Calculated properties

## Au3NaSe4Zr (space group P-43m)
PET-OMat-S+D3(BJ) (machine-learned potential) results
Hill shear modulus: 3.84 GPa
VRH Young's modulus: 11.19 GPa
elastic modulus C11: 62.75 GPa
elastic modulus C12: 33.28 GPa
elastic modulus C44: 0.81 GPa
polycrystalline Poisson's ratio ν (Hill average): 0.457

## MoNb (space group Cmmm)
PET-OMAD-S (machine-learned potential) results
Hill shear modulus: 58.84 GPa
VRH Young's modulus: 160.9 GPa
relative energy E_rel vs. the CsCl-type polymorph: 46.89 meV/atom
polycrystalline Poisson's ratio ν (Hill average): 0.367
polycrystalline longitudinal sound velocity: 5.404 km/s
transverse wave speed cT in a polycrystalline solid: 2.474 km/s

## LuNi4Sn (space group Cmmm)
PET-OMat-S (machine-learned potential) results
Hill shear modulus: 63.11 GPa
VRH Young's modulus: 164.2 GPa
polycrystalline Poisson's ratio ν (Hill average): 0.301
polycrystalline longitudinal sound velocity: 4.756 km/s
transverse wave speed cT in a polycrystalline solid: 2.537 km/s
Debye temperature (elastic): 342.8 K

## AlGa3N2P2 (space group P3m1)
hybrid DFT (HSE06) results
Hill shear modulus: 69.16 GPa
VRH Young's modulus: 174.2 GPa
elastic modulus C11: 211.5 GPa
elastic modulus C12: 75.71 GPa
elastic modulus C13: 60.37 GPa
elastic modulus C33: 276.3 GPa

## AgAsCaSr (space group F-43m)
PET-OMAD-S (machine-learned potential) results
Hill shear modulus: 25.70 GPa
VRH Young's modulus: 64.19 GPa
elastic modulus C11: 89.35 GPa
elastic modulus C12: 19.21 GPa
elastic modulus C44: 20.84 GPa
polycrystalline Poisson's ratio ν (Hill average): 0.249

## tetragonal PdO (space group P42/mmc)
DFT-PBEsol results
Hill shear modulus: 34.47 GPa
VRH Young's modulus: 97.26 GPa
elastic modulus C11: 234.6 GPa
elastic modulus C12: 109.8 GPa
elastic modulus C13: 171.9 GPa
elastic modulus C33: 344.9 GPa

## S5Se3Sn3W (space group Pm)
r2SCAN+rVV10 results
Hill shear modulus: 21.37 GPa
VRH Young's modulus: 53.01 GPa
polycrystalline Poisson's ratio ν (Hill average): 0.240

## CrRh2 (space group P63/mmc)
SevenNet-l3i5 (machine-learned potential) results
Hill shear modulus: 68.01 GPa
VRH Young's modulus: 184.0 GPa
elastic modulus C11: 287.9 GPa
elastic modulus C12: 177.4 GPa
elastic modulus C13: 147.1 GPa
elastic modulus C33: 353.8 GPa

## Mo2SbTi (space group P42/mmc)
SevenNet-0 (machine-learned potential) results
Hill shear modulus: 58.02 GPa
VRH Young's modulus: 159.1 GPa
elastic modulus C11: 351.6 GPa
elastic modulus C12: 142.2 GPa
elastic modulus C13: 138.9 GPa
elastic modulus C33: 307.6 GPa

## Ca4LiN6P3 (space group Im-3m)
SevenNet-0 (machine-learned potential) results
Hill shear modulus: 21.29 GPa
VRH Young's modulus: 57.80 GPa
elastic modulus C11: 134.7 GPa
elastic modulus C12: 33.81 GPa
elastic modulus C44: 10.90 GPa
polycrystalline Poisson's ratio ν (Hill average): 0.357

## Ag2MgGeTe4 (space group I-4)
PET-MAD-S 1.6 (machine-learned potential) results
Hill shear modulus: 13.27 GPa
VRH Young's modulus: 36.02 GPa
elastic modulus C11: 53.75 GPa
elastic modulus C12: 37.91 GPa
elastic modulus C13: 36.77 GPa
elastic modulus C33: 50.32 GPa

## HNb2 (space group C2/m)
PET-OMAD-S (machine-learned potential) results
Hill shear modulus: 56.30 GPa
VRH Young's modulus: 151.8 GPa
polycrystalline Poisson's ratio ν (Hill average): 0.348
polycrystalline longitudinal sound velocity: 5.410 km/s
transverse wave speed cT in a polycrystalline solid: 2.610 km/s
Debye temperature (elastic): 376.2 K